First-principles data

We ran HSE06 hybrid DFT on Cu on Ga's site in wurtzite GaN [P63mc] (charge 0, spin 1, about Cs symmetry, nucleus: Ga with 4 N at 1.91 to 1.95 Å, 3.22 Å from the atom with the most spin, mean of 2 alike) and found that its ⁶⁹Ga nuclear quadrupole coupling eQV_zz/h is -6.48 MHz, its EFG asymmetry (V<sub>xx</sub> − V<sub>yy</sub>)/V<sub>zz</sub> is 0.60, its net spin within the atom's Voronoi cell is -0.002 electrons, its s-projected spin magnetization within the atom's PAW sphere is -0.001 electrons, its p-orbital spin population in the atom's PAW sphere is -0.002 electrons and its d contribution to the site's PAW-sphere spin magnetisation is 0.002 electrons. We ran HSE06 hybrid DFT on N at an interstitial site in β-gallium sesquioxide (charge +1, spin 1, about Cs symmetry, nucleus: Ga with 4 O at 1.79 to 2.01 Å, 2.69 Å from the atom with the most spin) and found that its ⁶⁹Ga nuclear quadrupole coupling eQV_zz/h is 74.0 MHz, its EFG asymmetry (V<sub>xx</sub> − V<sub>yy</sub>)/V<sub>zz</sub> is 0.02, its net spin within the atom's Voronoi cell is 0.016 electrons, its s-projected spin magnetization within the atom's PAW sphere is 0.003 electrons, its p-orbital spin population in the atom's PAW sphere is 0.011 electrons and its d contribution to the site's PAW-sphere spin magnetisation is 0.007 electrons.